DFT results

Q: What does r2SCAN on r2SCAN+rVV10 geometries give for a surface Co atom (bonded to 9 Co, and to Cl and Mo of the adsorbate; 0.1 Å above the adsorbate-free surface's top heavy atom; one of 4 alike) beside intact adsorbed MoCl5 on clean (0001) surface of cobalt (adsorbed at a surface density of 1.19 × 10¹⁴ per cm²) (remark: at best metastable, as a reacted form is lower)?
A: The Bader charge of Co (ground state) is 0.10 e, the Bader charge of Co (with the core hole, counting its charge) is -0.01 e, the local spin moment of Co (ground state) is 1.77 μB, the local spin moment of Co (with the core hole) is 0.44 μB and the range of the initial-state Co 2p3/2 shifts over the like atoms (highest less lowest) is 0.08 eV.

Task: estimate the r2SCAN on r2SCAN+rVV10 geometries result for a surface Co atom (bonded to 7 Si, and to Al of the adsorbate; 0.6 Å below the adsorbate-free surface's top heavy atom; one of 2 alike) beside reacted AlHMe2 (split into CH3Al (on Co and Si), H (on Co and Si) and CH3 (on Si)) on pristine CoSi2(111) terminated by a complete Si–Co–Si triple layer (adsorbed at a surface density of 0.91 × 10¹⁴ per cm²) (remark: other products may be lower).
Answer: Bader charge of Co (ground state) -1.14 e, Bader charge of Co (with the core hole, counting its charge) -0.83 e and range of the initial-state Co 2p3/2 shifts over the like atoms (highest less lowest) 0.11 eV

Task: estimate the r2SCAN+rVV10 result for single Co atom on freestanding monolayer h-BN with a tetravacancy (one B and its three nearest neighbours missing) (in its adsorbed configuration).
Answer: Bader charge of Co 0.17 e, Hirshfeld moment of Co 1.19 μB, net spin moment 1 μB and shortest Co-B distance 1.96 Å

Task: estimate the r²SCAN result for Co on Zr's site in ZrN [Fm-3m].
Answer: Bader charge of Co 0.82 e, magnetic moment of Co 1.99 μB, relaxation volume -3.4 Å³ and shortest Co-N distance 2.32 Å

Task: estimate the r²SCAN result for Co on Ti's site in TiC [Fm-3m].
Answer: Bader charge of Co 0.84 e, magnetic moment of Co 0.0 μB, relaxation volume -3.8 Å³ and shortest Co-C distance 2.13 Å

Task: estimate the r2SCAN on r2SCAN+rVV10 geometries result for a Co atom (bonded to 5 C and Co) of intact adsorbed dicobalt hexacarbonyl tert-butylacetylene on bare RuAl(110) (coverage 1.00 per nm²) (remark: at best metastable, as a reacted form is lower).
Answer: Bader charge of Co (ground state) 0.55 e, Bader charge of Co (with the core hole, counting its charge) 0.39 e and adsorbate's gain of Bader electrons with the core hole (which overstates the charge transfer) 0.86